Computed values

We ran RPBE//r2SCAN+rVV10 on the reaction Ga(CH3)2* → GaCH3* + CH3* (decomposition of an adsorbed fragment; the group's CH3 moves to a surface Si atom that is three or more bonds from its site, and its Ga atom bonds to a surface Si atom that is two bonds from its site) at the two atoms of one dimer (Si-Ga(CH3)2 and Si-CH3) on otherwise clean Si(001)-2×1 (2.36 nm² cell) (remark: r2SCAN+rVV10 missed its lab check on barriers; a state with two lone dangling bonds may have a lower, spin-polarized form) and found that its Ea is 0.46 eV and its reverse activation barrier Ea(rev) is 1.26 eV. We ran r²SCAN on Ge (Fd-3m) with Tl on 1.56% of the Ge sites (6.8×10²⁰ cm⁻³) (periodic array of neutral dopants, at the undoped r2SCAN lattice) (remark: not checked against measurements) and found that its calculated band gap change due to dopant-induced lattice strain alone is -0.031 eV. We ran PW6B95-D3(BJ)//ωB97X-D3(BJ) on an intermediate of the gas-phase ligand exchange Al(N(CH3)2)3 + Al(CH3)3 → Al(N(CH3)2)2(CH3) + Al(N(CH3)2)(CH3)2 (singlet, with both the old and the new bonds) (remark: not checked against measurements) and found that its H_rel (298 K, separated reactants as zero) is -148.7 kJ mol⁻¹. When arsenic on the phosphorus sublattice at the In-core 90° Shockley partial dislocation in InP (F-43m) (Burgers vector 1/6⟨112⟩, line along ⟨110⟩, glide plane (111), core structure: glide set, with the double-period reconstruction, one defect per 16.7 Å of line) is calculated with r²SCAN (remark: this method missed its lab check in Si), the Eb to the dislocation (Eb > 0 attractive), EF − E_VBM = 0.54 eV is 0.18 eV and the Eb to the dislocation (Eb > 0 attractive), EF − E_VBM = 1.03 eV is 0.17 eV. We ran r²SCAN on Na on Mg's site next to a vacancy of Mg in MgO (Fm-3m) (in the lowest form on its migration path) (remark: the pair may not be bound; a rival form or path lies close; not checked against measurements) and found that its lowest of the three principal elastic dipole components, charge -3, Fermi level pinned to the VBM (positive = lattice dilation) is 12.7 eV, its elastic dipole tensor, middle principal component, q = -3, EF at VBM, positive if the defect expands the lattice is 12.9 eV and its largest elastic dipole eigenvalue at charge -3, Fermi energy at the valence-band maximum (positive if the lattice expands) is 14.9 eV. We ran PBEsol (partly with r2SCAN force constants) + T-matrix and Boltzmann transport on Li_Ge in diamond-cubic Ge (relaxed off-site Li, interstitial–vacancy-like configuration, defect charge -3, excluding scattering by free electrons and holes) (remark: the same calculation in r2SCAN missed its lab check on dopants that give free carriers; rough, as its electronic state depends on the k-points; the host's gap nearly or wholly closes in this functional; rough, as a distortion around the defect is nearly unstable; the force constants are rough; sensitive to a small gap between the defect's levels) and found that its κph (T = 300 K, n_def = 1 × 10¹⁷ cm⁻³) is 49.7 W/(m K), its κph (T = 300 K, n_def = 1 × 10¹⁸ cm⁻³) is 48.0 W/(m K), its κL at 300 K with 1 × 10¹⁹ defects/cm³ is 37.9 W/(m K) and its lattice thermal conductivity κL (300 K, 1e20 defects/cm³) is 17.9 W/(m K). We ran PBE0-D3(BJ)//ωB97X-D3(BJ) on the gas-phase dissociative ionization e⁻ + HNMe2 → NHMe⁺ (rearranged) + CH3 + 2 e⁻ (parent molecule: dimethylamine) and found that its 0 K thermochemical threshold energy is 9.42 eV. We ran TASK on r2SCAN+rVV10 geometries on (001)-oriented polar orthorhombic Hf0.5Zr0.5O2 (space group Pca2_1) between short-circuited (111)-oriented platinum electrodes (thickness = 8 cation planes, ordered alloy configuration, misfit strain applied to the fcc Pt electrodes, abrupt interfaces and a single domain assumed, polarization w.r.t. nonpolar cubic fluorite) (remark: not checked against measurements; the electrode is strained by up to 5.7%; an electrode reconstructed) and found that its electric field across the film thickness (negative when opposing the polarisation) is 0.8 MV/cm. We ran r2SCAN+rVV10 on epitaxial Co strained to the in-plane lattice of Al(100) (remark: this method missed its lab check on wetting; the reference is hcp Co, though this method puts fcc lower) and found that its incremental formation energy per atom of layer 1 vs. unstrained bulk metal (negative values indicate wetting) is 0.47 eV, its formation energy per atom of monolayer 2 relative to the unstrained bulk metal is 0.02 eV, its formation energy per atom of monolayer 3 relative to the unstrained bulk metal is -0.09 eV and its excess surface energy of the monolayer-covered substrate over the bare substrate, bulk-metal reference is 0.96 J/m^2. When antipolar orthorhombic (Pbca) ZrO2 with In on 6.25% of the cation sites and Ta on 6.25% of the cation sites (stress-free, one quasi-random Zr28In2Ta2O64 cell) is calculated with r2SCAN+rVV10, the effective coordination number of indium is 6.8, the mean interatomic distance from In to its bonded neighbors is 2.208 Å, the effective coordination number of zirconium is 6.8, the mean interatomic distance from Zr to its bonded neighbors is 2.148 Å, the effective coordination number of tantalum is 6.8 and the mean interatomic distance from Ta to its bonded neighbors is 2.052 Å. When Zn/Si co-doped zinc-blende AlN (4.17% Zn and 4.17% Si, as fractions of cation sites) (no applied stress, one SQS realization with cell contents Al44Zn2Si2N48) is calculated with r²SCAN (remark: not checked against measurements), the unit-cell dimension a is 4.370 Å. We ran PBEsol + harmonic transition-state theory on rescaled r2SCAN geometries and vibrations on interstitial Ar (Ar_i) diffusion in Mo (Im-3m) (remark: not checked against measurements; most of the impurity would be trapped at vacancies, so a measured diffusivity would be lower) and found that its log₁₀ D (D in m²/s) at 100 °C is -9.3, its log₁₀ D (D in m²/s) at 400 °C is -8.3, its log₁₀ D (D in m²/s) at 800 °C is -7.9, its apparent activation energy of the diffusion coefficient at 400 °C is 0.16 eV and its base-10 logarithm of the Arrhenius prefactor for diffusion in m²/s at 400 °C is -7.2. We ran r²SCAN on an In atom (with a share of the trapped electrons; neighbours O at 2.17, 2.18, 2.21 and 2.52 Å; nearest metal Zn at 2.73 Å; 3.26 Å from the defect) at interstitial H (charge -1; as a hydroxyl; nearest metals Zn at 2.3 Å, In at 2.6 Å, In at 2.8 Å, Zn at 2.9 Å and In at 2.9 Å) in amorphous phase of In-Ga-Zn-O with 5:1:6 cation stoichiometry (remark: not checked against measurements; a learned potential made the glass; it may ionize in a larger cell; metals trap two of the electrons, and in HSE06 such forms are almost never as stable as charge +1; without the cell's charged background, about 0.2 eV higher per unit of positive charge; with the core hole its sign may differ) and found that its In 1s binding energy shift in the initial-state approximation, relative to the In mean in the pristine film is -0.06 eV and its initial-state In 1s core-level shift (CLS) from the same atom's binding energy in the pristine structure is -0.01 eV. We ran HSE06 on r2SCAN geometries (VASP) on substitutional Al on the C site at the (111) intrinsic stacking fault in C (Fd-3m) (charge state -1) (remark: not checked against measurements) and found that its ΔE_seg (site adjacent to the fault plane, nearest position, negative = segregation favored) is -0.594 eV. When F_O in ZnInGaO4 (R3m) (ordered cell, site: O (nearest neighbors 1 Ga, 3 Zn), charge state: +1, defect conc.: 1e20 cm^-3, carrier scattering excluded, directional avg.) is calculated with PBEsol (partly with r2SCAN force constants) + T-matrix and Boltzmann transport (remark: the same calculation in r2SCAN missed its lab check on dopants that give free carriers; the real, disordered material conducts heat much less well), the κL (300 K, defect mass perturbation only) is 23.2 W/(m K). We ran harmonic transition-state theory on r2SCAN+rVV10//rev-vdW-DF2 on the reaction (EtCp)* → cyclo[C(CHCH3)CHCHCHCH]* + H* on Ni-terminated δ-Ni2Si(100) (axes b < a < c) (remark: the same calculation in rev-vdW-DF2 missed its lab check on barriers) and found that its log10 of the rate constant of the forward reaction in s⁻¹ at 200 °C is 8.5, its log10 of the rate constant of the forward reaction in s⁻¹ at 300 °C is 9.3, its log10 of the rate constant of the forward reaction in s⁻¹ at 400 °C is 9.8 and its log10 kb (s⁻¹ per site, unit coverages) at 300 °C is 7.4. When Ni3S2 (R32) (structure optimized with r2SCAN) is calculated with HSE06 + Boltzmann transport with a constant mean free path (remark: the same calculation in r2SCAN missed its lab check), the apparent carrier conc. n_Hall at 295 K (from magnitude of avg. RH) is 4.78 ×10²² cm⁻³ and the μH/λ at 295 K (mean free path λ in nm) is 0.829 cm²/(V s). We ran PBE0-D3(BJ)//ωB97X-D3(BJ) on the dissociative (e,2e) reaction of gas-phase Nb(O)H2 leading to neutral Nb(O)H and the H⁺ ion (remark: not checked against measurements) and found that its 0 K thermochemical threshold energy is 16.40 eV. When an unsupported (110) film with a thickness of 0.68 nm, made of Ir (Fm-3m) (5 layers of atoms, upper face decorated with ordered fluorine adatoms (9.5 nm⁻²), J ∥ [001], T = 300 K) is calculated with RPBE on rescaled r2SCAN geometries (remark: not checked against measurements; functionals differ widely on its moments), the conductance per unit width in the ballistic limit is 8.69 G₀/nm, the specific ballistic conductance Gb/A is 0.980 ×10¹⁵ S/m², the Sharvin conductance per unit area relative to the bulk value is 0.488, the conductivity relative to bulk at the same constant relaxation time is 0.207 and the ballistic conductance normalized to the clean-film value in the same crystallographic direction is 0.694. When C-substituted InP (F-43m, 3.7% C occupancy on the P site, 7.3×10²⁰ cm⁻³) (without spin-orbit coupling, r2SCAN+rVV10 cell size and shape kept as before doping, periodically spaced neutral dopants) is calculated with r²SCAN (remark: not checked against measurements), the ΔE_VBM (doped minus undoped, host cores aligned) is 0.049 eV, the spectral weight retained by the valence band edge is 99 %, the C-projected weight of the valence-band edge is 3.2 %, the CBM energy of the doped crystal relative to the pristine CBM, after alignment at the host cores is -0.097 eV, the unfolded spectral weight of the conduction band minimum is 93 % and the carbon character of the conduction band edge is 3.7 %. We ran r2SCAN+rVV10 on La-substituted wurtzite Ga0.75Sc0.25N (8.33% cation-site substitution) (stress-free, Ga32Sc12La4N48 SQS supercell, one configuration, monodomain) (remark: not checked against measurements) and found that its piezoelectric tensor element e33 is 1.87 C/m², its piezoelectric tensor element e31 is -0.53 C/m², its piezoelectric tensor element e15 is -0.39 C/m² and its e31,eff of a substrate-clamped thin film is -1.46 C/m². When Cl at the asymmetric 31° grain boundary (-5 -3 4)/(-3 2 1) in θ-CuAl2 (lowest-energy configuration from the search, coverage 3.63 nm⁻²) is calculated with GGA-PBEsol (remark: not checked against measurements; the solute changed the boundary's structure), the average ΔE_seg per solute relative to the lowest-energy bulk site in CuAl2 (negative values favor segregation) is -1.72 eV. When the gas-phase ion-pair formation e⁻ + Pt(O2CH) → Pt⁺ + O2CH⁻ + e⁻ is calculated with ωB97M-V//ωB97X-D3(BJ) (remark: not checked against measurements; includes a large, rough spin-orbit shift), the 0 K thermochemical threshold energy is 8.29 eV. When F⁻-induced Ge–H bond scission in the SiGe model cluster Ge(SiH3)2F–H in water (3 extra explicit H2O, [etchant] = 1 M, associative pathway) is calculated with ωB97M-V/SMD//B3LYP-D4 (remark: this method missed its lab check), the Gibbs free energy of the reactant complex relative to the separated reactants at 25 °C is 27.1 kJ mol⁻¹, the ΔG‡(TS1) relative to separated reactants (Ge–O formation + 2 H transfers, 25 °C) is 65.6 kJ mol⁻¹, the free energy of the adduct intermediate relative to the isolated reactants at 25 °C is 38.0 kJ mol⁻¹, the Gibbs energy of the second transition state relative to the separated reactants (Ge-F forms, Ge-H breaks and 2 H transfers, 25 °C) is 153.4 kJ/mol and the ΔG of the product complex vs. separated reactants (25 °C) is 1.8 kJ mol⁻¹. We ran r2SCAN ΔSCF on r2SCAN+rVV10 geometries on an O atom (bonded to S) of intact adsorbed MeSO3H on Ru(0001) surface with a 1/4 ML p(2×2) oxygen adlayer in hcp hollow sites (coverage 0.99 × 10¹⁴ cm⁻²) (remark: not checked against measurements; at best metastable, as a reacted form is lower) and found that its core-level O 1s binding-energy shift (relative to O bonded to S in gaseous MeSO3H, after adding the adsorbate-free surface's work function) is -1.27 eV, its initial-state part of the O 1s shift (relative to O bonded to S in gaseous MeSO3H, after adding the adsorbate-free surface's work function) is 0.48 eV and its final-state (screening) part of the O 1s shift (relative to O bonded to S in gaseous MeSO3H, after adding the adsorbate-free surface's work function) is -1.75 eV. We ran HSE06 on r2SCAN+rVV10 geometries on the layered Ruddlesden-Popper perovskite Ca3Sn2O7 (fully relaxed) (remark: not checked against measurements) and found that its energy relative to 2 perovskite CaSnO3 + 1 rock-salt CaO is 50.0 meV per formula unit. When a C atom (bonded to H, O and C, and to N of the surface) of intact adsorbed MeCHO on amorphous Si3N4 with NH2 and NH surface densities of 4.3 and 4.3 nm⁻², respectively (coverage 0.86 × 10¹⁴ cm⁻²) is calculated with r2SCAN ΔSCF on r2SCAN+rVV10 geometries (remark: its lab check passed, but had no case like this; one small patch, and a learned potential made the glass; the surface is metastable, as it has a lower form; at best metastable, as a reacted form is lower), the C 1s core ionization energy (relative to the vacuum level of the surface with no adsorbate, calibrated using one experimental peak) is 291.09 eV. When solid Ir(C13H19)(cod) (C13H19 has SMILES C=C(C)[CH-]C1=CCC2CC1C2(C)C) (molecular lattice, space group P21, primitive-cell Z = 4) is calculated with rev-vdW-DF2, the mean r(Ir–C) is 2.212 Å, the minimum intermolecular C–H distance is 2.60 Å, the shortest nonbonded H...H distance between molecules is 2.06 Å and the shortest nonbonded C...C distance between molecules is 3.50 Å. When the v_N–B_Al center in w-AlN (most stable geometry for each charge state) is calculated with r²SCAN (remark: not checked against measurements), the Ω_rel for q = -1 with EF at the valence-band maximum is -3.0 Å^3, the relaxation volume (charge state -1, electron reservoir at the CBM) is -9.7 Å^3, the strain derivative of the defect formation energy, dE_f/dε, for biaxial tension in the (001) plane, q = -1, EF at the VBM is -91 meV/%, the strain derivative of the defect formation energy for uniaxial stress along [100] (tensile strain positive), charge state -1, EF at the VBM, minimum over defect orientations is -56 meV/% and the upper limit over orientations of the formation energy vs. tensile strain slope, uniaxial stress along [100], charge -1, Fermi energy at the valence band edge is -18 meV/%. We ran scalar-relativistic CCSD(T) on an isolated Sr⁰–Ru⁰ atom pair (lowest-energy electronic solution found, vs. two non-interacting atoms) (remark: not checked against measurements) and found that its E_int at R = 0.45 Å is 3433.7 eV, its E_int at R = 0.5 Å is 2457.3 eV, its E_int at R = 0.6 Å is 1368.2 eV, its E_int at R = 0.7 Å is 821.5 eV, its E_int at R = 0.8 Å is 505.6 eV and its E_int at R = 0.9 Å is 308.6 eV. When Li_Ga in wurtzite GaN (charge -1, spin 1/2, about C3v symmetry, nucleus: N with 4 Ga at 1.95 to 1.96 Å, 2.98 Å from the atom with the most spin, mean of 3 alike) is calculated with HSE, the PAW-sphere p spin population of the atom is 0.032 electrons. When Mn substituting for Al at the Σ3 (112)[1-10] symmetric tilt grain boundary in CsCl-type RuAl (with 4.59 solute atoms per square nanometre) is calculated with r²SCAN, the d_min(Mn-Ru) is 2.56 Å, the d_min(Mn-Al) is 2.97 Å, the Bader partial charge on the Mn solute is 0.69 e, the additional expansion perpendicular to the boundary plane vs. the clean boundary is 0.03 Å and the moment on the Mn solute atom is 3.24 μB.